First-principles data

formula, space group, case, method, remark, result
ThAuH, Cmcm, -, r2SCAN, -, formation energy -0.70 eV/atom
GdSAt(001) surface, "Pmmn, orthorhombic", spin polarisation off, r2SCAN+rVV10, -, surface energy 0.11 J/m2
V17Si40, P1, -, r2SCAN, the magnetic order is undecided, largest atomic moment 0.14 μB; magnetisation 0.02 T; size of the spin polarisation at Fermi level 6 %; lead of parallel spins over the best other order 0.0 meV per magnetic atom
Na₂BaBi₃TcO₁₃(0001) surface, "R3, rhombohedral", -, r2SCAN+rVV10, -, semilocal electron affinity 5.12 eV; semilocal ionisation energy 6.28 eV
Ba₂CuNb₃O₁₀, "P4/mmm, tetragonal", -, r2SCAN, -, density 5.07 g/cm³; cohesive energy 6.31 eV/atom
SrTi2O5, Pmmn, -, HSE06, -, theoretical least direct gap 4.94 eV; theoretical band gap with spin-orbit coupling 4.94 eV; density 3.93 g/cm³; energy above competing phases -7 meV/atom
Cu3SiSe4, I-42m, -, r2SCAN+rVV10, -, density 5.48 g/cm³; energy above competing phases -15 meV/atom; cohesive energy 3.85 eV/atom; states at Fermi level 0.66 per eV per atom
TiIrGe(112) surface, "Pnma, orthorhombic", -, r2SCAN, -, work function 4.65 eV